## In3Ga3AsSb5 (space group Cm), neutral In interstitial, 36-atom cell
optB88-vdW results
average DOS within approximately ±0.4 eV of the Fermi level: 0.127 states/eV per atom

## Cu<sub>2</sub>HgSnS<sub>2</sub>Te<sub>2</sub> (space group C2), Zn dopant on a Cu site (Zn<sub>Cu</sub>), 1 out of 8
HSE12 results
average DOS within approximately ±0.4 eV of the Fermi level: 0.166 states/eV per atom

## Sr3Zn2Sn2 (space group C2/m), Y substituting for Sr (12-fold site), 1 in 15
GGA-PBEsol results
average DOS within approximately ±0.4 eV of the Fermi level: 0.512 states/eV per atom

## Mg<sub>2</sub>RhAl<sub>3</sub> (space group R-3m)
DFT-LDA results
average DOS within approximately ±0.4 eV of the Fermi level: 0.346 states/eV per atom

## WAl<sub>5</sub> (space group P6<sub>3</sub>22), Re dopant on a W site (Re<sub>W</sub>), 1 out of 6
LAK results
average DOS within approximately ±0.4 eV of the Fermi level: 0.188 states/eV per atom

## ordered Hf<sub>0.5</sub>Zr<sub>0.5</sub>As<sub>0.5</sub>P<sub>0.5</sub> (space group P-6m2), neutral Hf vacancy defect (Vac<sub>Hf</sub>), calculated in a cell of 32 atoms
r²SCAN+SOC results
average DOS within approximately ±0.4 eV of the Fermi level: 0.350 states/eV per atom

## BaMg<sub>2</sub>Ag<sub>4</sub> (space group I4/mmm), neutral Ba vacancy defect (Vac<sub>Ba</sub>), calculated in a cell of 28 atoms
r2SCAN meta-GGA results
average DOS within approximately ±0.4 eV of the Fermi level: 0.346 states/eV per atom

## Rh<sub>7</sub>Ga (space group Fm-3m), Sn dopant on a Ga site (Sn<sub>Ga</sub>), 1 out of 4
r²SCAN+SOC results
average DOS within approximately ±0.4 eV of the Fermi level: 1.002 states/eV per atom